{"formula": "SiOCH-like methylated a-SiO2 (2.8 Si-CH3/nm², 1.4 OH/nm²) after MoOCl4 has reacted with surface O-H to give surface O-MoOCl3 and release HCl", "case": "H2 adsorbed, cell footprint 1.45 nm²", "xc": "transition-state theory on rev-vdW-DF2//r2SCAN+rVV10", "remark": "not checked against measurements; one patch of a glass that a learned potential made; the reference surface relaxed to a lower form; the slab may have a lower form", "log10 of the molecular desorption rate constant in s⁻¹ at 150 °C": 12.5, "log10 of the molecular desorption rate constant in s⁻¹ at 250 °C": 12.5, "log10 of the molecular desorption rate constant in s⁻¹ at 350 °C": 12.5, "log10 of the molecular desorption rate constant in s⁻¹ at 450 °C": 12.4}
{"formula": "amorphous Si3N4 with 4.3 NH2 and 4.3 NH per nm²", "case": "tetrakis(dimethylamido)hafnium adsorbed on a full inhibitor layer of pivalic acid (bound by tBuCOOH + NH2* → C5H9O2* + NH3; 3.4 per nm²), less one molecule per cell,, 1.16 nm² cell", "xc": "transition-state theory on rev-vdW-DF2//r2SCAN+rVV10", "remark": "not checked against measurements; one patch of a glass that a learned potential made; the slab has a lower form; with estimated vibrations", "log10 of the molecular desorption rate constant in s⁻¹ at 150 °C": 11.9}
{"formula": "clean (0001) surface of ruthenium", "case": "(1-ethyl-1,4-cyclohexadiene)(ethylbenzene)ruthenium adsorbed on a full inhibitor layer of ethanol (bound by EtOH → C2H5O* + ½ H2; 5.7 per nm²), less one molecule per cell,, cell footprint 1.57 nm²", "xc": "transition-state theory on optB88-vdW//r2SCAN+rVV10", "remark": "not checked against measurements; the inhibitors move aside, over an unknown barrier; with estimated vibrations", "log10 of the molecular desorption rate constant in s⁻¹ at 150 °C": 10.1, "log10 of the molecular desorption rate constant in s⁻¹ at 250 °C": 11.8, "log10 of the molecular desorption rate constant in s⁻¹ at 350 °C": 13.0}